Si(100)-(2×1) with two Cl per dimer, one on each dimer atom, reaction Cl* + aniline → NHPh* + HCl, 1.18 nm² cell
functional: optB88-vdW//r2SCAN+rVV10
remark: r2SCAN+rVV10 missed its lab check on barriers; the saddle may be that of another motion
activation barrier from the adsorbed state: 0.84 eV
apparent barrier (transition state vs. separated reactants): 0.34 eV

gas-phase ion-pair formation e⁻ + CF3CF2CHF2 → n-C3F7⁺ + H⁻ + e⁻, parent molecule: 1,1,1,2,2,3,3-heptafluoropropane
functional: B2GP-PLYP-D3(BJ)//ωB97X-D3(BJ)
remark: not checked against measurements
thermodynamic energy threshold E_thr at 0 K: 12.93 eV

Rh (space group #225), N atoms randomly occupying interstitial sites, 12.0 per 100 lattice sites
functional: LDA on PBEsol geometries
N(EF): 1.5 states/(eV atom)

N occupying the oxygen site in amorphous 2:2:1 In-Ga-Zn oxide, at an O site originally bonded to Ga at 1.89 Å, In at 2.08 Å, In at 2.09 Å
functional: r2SCAN
remark: a learned potential made the glass; not checked against measurements, and a related check on crystals missed; one site in one model
transition level (1-/1+) above Ev: 1.09 eV

α-cristobalite SiO2(101) with 4.9 single silanols per nm², band of the wag of CH2 bonded to C and Si (one mode per cell) at the reacting site after the step O-H* + Si(nPr)Cl3 → O-Si(nPr)Cl2* + HCl, 1.6 nm² cell
functional: PBEsol
remark: not checked against measurements; the product may have lower forms; rough, from few k-points
IR band intensity per simulation cell (sum over both field directions parallel to the surface): 6.9 km/mol

gas-phase conversion of InCl3 to In(SiCl3)Cl2 via silylation by SiHCl3 with release of HCl
functional: r2SCAN-D4//ωB97X-D3(BJ)
remark: not checked against measurements
enthalpy of activation at 298 K (singlet pathway, from separated reactants): 125.4 kJ mol⁻¹

3C-SiC (space group #216), missing Si atom adjacent to H in an interstitial position, 3C polytype, charge -1, spin 1, about C3v symmetry
functional: DD-PBE0 on HSE06 geometries
integrated spin density summed over all C sites: 1.87 electrons
integrated spin density summed over all H sites: 0.04 electrons
integrated spin density summed over all Si sites: 0.10 electrons

a-Si3N4 surface bearing 4.3 NH2 groups and 4.3 NH groups per nm², reaction [C2H3O2]* + Hf(NO3)4 → NO3* + [C2H3O2]Hf(NO3)3 at a full inhibitor layer of acetic acid (bound by AcOH + NH2* → C2H3O2* + NH3; 4.3 per nm²), less one molecule per cell,, 1.16 nm² cell
functional: r2SCAN+rVV10
remark: not checked against measurements; its edge-sharing tetrahedra may be unusually reactive; one patch of a glass that a learned potential made; the slab has a lower form
ΔE_rxn (separated reactants → adsorbed products): -0.80 eV
ΔEr for non-interacting reactants going to non-interacting products: -0.03 eV

amorphous InGaZnO4 (a-InGaZnO4), Zn atom (bonded to 5 O; 2.76 Å from the defect) at interstitial H (charge -1; as H on metal; nearest metals Zn at 1.7 Å, In at 1.8 Å, Zn at 2.8 Å, In at 2.8 Å and Ga at 2.9 Å)
functional: LAK on r2SCAN geometries
remark: such values missed their lab check; a learned potential made the glass; usually not the lowest form at this charge
⁶⁷Zn NMR quadrupolar coupling parameter C_Q: -11.9 MHz

electron-impact dissociative attachment of CClBr2I gas forming CClBrI and Br⁻
functional: ωB97M-V//ωB97X-D3(BJ)
remark: not checked against measurements
thermodynamic energy threshold E_thr at 0 K: -1.04 eV

Al/Co-terminated CoAl(110) with adsorbed CH2CHCH
functional: optB88-vdW//rev-vdW-DF2
remark: the same calculation in rev-vdW-DF2 missed its lab check
ΔEf [CH4(g)/H2(g) reference]: 2.70 eV

CoCl2(10-14) with a single extra CoCl2 formula unit, added Co atom (originally bonded to 4 Cl) carrying 1 acac (the surface has 1 Cl fewer), 1.49 nm² cell
functional: r2SCAN+rVV10
q_Bader(Co): 1.27 e
net Bader charge of all ligands: -0.62 e
Co atom outward displacement: 0.63 Å
minimum Co-surface bond length: 2.22 Å
number of surface bonds retained by the Co atom: 2

third intermediate in the aqueous cleavage of the Ge-O bond of GeCl3-OGeH3 (a cluster model of GeO2) by HF with H3O⁺, 3 further explicit waters, etchant at 1 mol/L, its parts already together, associative path; at this point: adduct
functional: ωB97M-V/SMD//B3LYP-D4
Wiberg bond order between the central Ge and the leaving O: 0.46
IAO charge on the central Ge atom: 1.31 e
IAO charge on the leaving O: -0.76 e
bond order (Wiberg) of the new Ge–F linkage: 0.47

an isolated pair of neutral Cs and Os atoms, lowest electronic state found, classical scattering by the repulsive part of the potential, Cs striking Os at rest, by laboratory energy
functional: scalar-relativistic r2SCAN
remark: not checked against measurements
−(1/N)(dE/dx)_n at E = 170 eV: 472 eV Å²
−(1/N)(dE/dx)_n at E = 510 eV: 940 eV Å²
−(1/N)(dE/dx)_n at E = 1699 eV: 1820 eV Å²
−(1/N)(dE/dx)_n at E = 5096 eV: 3080 eV Å²

a (110) superlattice of perovskite SrTiO3 and LaScO3, 1 and 1 cation planes in turn, stress-free, space group P21, pseudocubic axes a ≤ b
functional: LDA
remark: not checked against measurements; omits the quantum motion that keeps real SrTiO3 non-polar
mean Ti polar displacement ⟨ua⟩: 0.000 Å
site-averaged Ti polar displacement δb: 0.000 Å
c component of the average Ti polar displacement: 0.092 Å

reaction Mo((CH3)3CN)2(N(CH3)2)2* → Mo((CH3)3CN)(N(CH3)2)2* + (CH3)3CN* on Mo(110) precovered with 3.4 C2H5 per nm², 1.75 nm² cell
functional: harmonic transition-state theory on rev-vdW-DF2
remark: this method missed its lab check on clean surfaces' barriers; the layer rearranges into a higher form than its reference, and a lower one may exist; may be too fast, as any rise to the separated fragments isn't counted
log10 of the forward rate coefficient in s⁻¹ at 200 °C: 6.5
log10 of the forward rate coefficient in s⁻¹ at 300 °C: 7.8
log10 of the forward rate coefficient in s⁻¹ at 400 °C: 8.6

polar orthorhombic (Pca21) Hf0.5Zr0.5O2 with Yb on 12.5% of the cation sites and compensating vacancies on 3.12% of the O sites, stress-free, one quasi-random Hf14Zr14Yb4O62 cell, uniform polarization reversal with oxygen crossing the cation planes, through Pbcm
functional: PBEsol
remark: not checked against measurements
energy barrier to polarisation reversal, ΔEb: 166.0 meV per formula unit
ΔE(reversed − initial), same dopant site occupancy: 16.8 meV per formula unit
switched charge density along c divided by two (Ps): 70.4 μC/cm²

5-atom aluminum nucleus on the clean GaAs(110) surface, unreacted with the surface
functional: PBEsol
remark: the same calculation in r2SCAN+rVV10 missed its lab check; the flat form isn't level
energy of the heaped or upright form less the flat-lying form: 0.70 eV

hexagonal La2O3 (space group P-3m1), vacancy of O, charge -1, spin 1/2, on the O site with 6 La at a mean 2.73 Å, about C3v symmetry, nucleus: O with 4 La at 2.31 to 2.40 Å, 2.37 Å from the atom with the most spin, mean of 3 alike
functional: r2SCAN on HSE06 geometries
remark: this charge is never the stable one; the defect's images may have set the spin's place
¹⁷O quadrupole coupling constant: 0.93 MHz
atomic spin population (Voronoi partitioning): 0.057 electrons

the aqueous cleavage of the Si-O bond of C6H18O3Si3 (SMILES C[Si]1(C)O[Si](C)(C)[O:2][Si:1](C)(C)O1, between its mapped atoms) by OH⁻, 3 further explicit waters, etchant at 1 mol/L, associative path
functional: ωB97M-V/C-PCM//B3LYP-D4
remark: this method missed its lab check; the change with temperature is unreliable
log₁₀(k_TST/s⁻¹) per bond (80 °C, [etchant] = 1 M): 0.7

V_O–Al_Hf defect associate at the (011) wall between head-to-tail 90° domains in polar Pca2₁ HfO2, a twin that exchanges b and c, by the operation (a,c,b), charge +1, defect at (0, 0, 0) and (0.25, -0.25, -0.25) of the non-polar parent's cell, 3-fold O site, one defect per 74 Å² of wall, wall moving with oxygen staying in its cation tetrahedron
functional: HSE06 on r2SCAN+rVV10 geometries
remark: not checked against measurements; the periodic cell distorts the wall's potential step; the wall slides freely from some places; only estimated from the clean wall's barrier; uncorrected for its images' field, which can attract the wall
largest overall uphill energy for the domain wall to get past the defect, easier of the two directions: 0.922 eV
ΔE_barrier for the DW to pass the defect, overall, harder direction: 0.923 eV

monoclinic (P21/c) HfO2, clamped to the polar phase's (111) plane at +3% biaxial strain, in its own lowest orientation
functional: r2SCAN+rVV10
remark: not checked against measurements
shortest axis of the pseudocubic unit cell: 4.956 Å
intermediate pseudo-cubic cell parameter: 5.123 Å
longest pseudocubic axis: 5.321 Å

reaction Ir(EtCp)* → Ir* + (EtCp)* on Ir(111)
functional: harmonic transition-state theory on RPBE//rev-vdW-DF2
remark: the saddle has no imaginary mode on a rigid slab; DFT didn't follow the whole path
log10 of the forward rate coefficient in s⁻¹ at 200 °C: -16.0
log10 of the forward rate coefficient in s⁻¹ at 300 °C: -11.3
log10 of the forward rate coefficient in s⁻¹ at 400 °C: -7.9
log10 kb (s⁻¹ per site, unit coverages) at 300 °C: 2.8

Cl occupying the oxygen site in amorphous 2:1:1 In-Ga-Zn oxide, at an O site originally bonded to Zn at 1.94 Å, In at 2.12 Å, In at 2.14 Å, In at 2.19 Å, Fermi level at the conduction band minimum, against ½Cl2 and ½O2
functional: HISS
remark: a learned potential made the glass; not checked against measurements; one site in one model; includes a lasting rearrangement of the glass
E^f (q = +1): 2.52 eV
E^f (q = -1): 3.00 eV

Σ3 (111)[1-10] symmetric tilt grain boundary in bcc Nb
functional: r2SCAN
remark: a lower structure of the clean boundary exists
r_void,max (void center to nearest nucleus): 2.14 Å

*CH3C(CH)CHC(CH2)CH3 + *O → *CH3C(CH)CHC(CH)CH3 + *OH on Ru(10-15)
functional: r2SCAN+rVV10//rev-vdW-DF2
remark: not checked against measurements
reaction energy at infinite separation of the adsorbed species: 0.04 eV

P at the coincidence interface of Ru(0001) with bcc Ta(110), most stable site, one solute atom per 0.76 nm², matched at 6:5 surface cells, rotated by 19.5°, Ta strained by 0.2% and -1.8%
functional: r2SCAN
remark: an idealized interface, with no sites tried inside the Ta
smallest P-Ru spacing around the P solute: 2.37 Å
smallest P-Ta spacing around the P solute: 2.49 Å
Bader charge of the P solute: -0.49 e
Voronoi polyhedral volume of the P solute atom: 13.2 Å3

HfAu (space group #129)
functional: PBEsol
a-axis lattice constant: 3.465 Å
lattice parameter c: 6.278 Å
experiment: a = 3.46 Å (TiCu type (B11))

D022 HfGa3 (space group #139), (101) top surface, current along [010], single crystal with fully diffuse surfaces
functional: r2SCAN + a Boltzmann size-effect model
remark: not checked against measurements; its bulk resistivity comes from a calculation that missed its lab check
295 K resistivity of a square nanowire, 5 nm × 5 nm cross-section: 46.2 μΩ·cm
295 K resistivity of a square nanowire, 10 nm × 10 nm cross-section: 28.4 μΩ·cm
295 K resistivity of a square nanowire, 20 nm × 20 nm cross-section: 19.3 μΩ·cm

an isolated pair of neutral Te and Re atoms, lowest electronic state found, relative to the separate atoms
functional: scalar-relativistic MP2
remark: not checked against measurements; lacks spin-orbit coupling, which matters here
pair interaction energy at an interatomic distance of 1.8 Å: 6.678 eV
pair interaction energy at an interatomic distance of 2 Å: 0.804 eV
pair interaction energy at an interatomic distance of 2.2 Å: -1.726 eV
pair interaction energy at an interatomic distance of 2.4 Å: -2.247 eV

C2H4 on rutile-phase SnO2(110) bearing 4.7 singly coordinated OH and 4.7 bridging OH per nm², coverage 0.78 per nm², intact
functional: r2SCAN+rVV10
shortest nonbonded C···H distance between adsorbate C and surface H: 2.40 Å
largest Δd(C-C) on adsorption: 0.003 Å
largest change in carbon-hydrogen bond length on adsorption: 0.001 Å

SiCl2I_ad → SiCl2_ad + I_ad on IrSi (011) (Si-terminated, axes b < a < c)
functional: harmonic transition-state theory on RPBE//rev-vdW-DF2
log10 of the forward rate coefficient in s⁻¹ at 200 °C: 10.9
log10 of the forward rate coefficient in s⁻¹ at 300 °C: 11.2
log10 of the forward rate coefficient in s⁻¹ at 400 °C: 11.4
log10 kb (s⁻¹ per site, unit coverages) at 300 °C: 4.6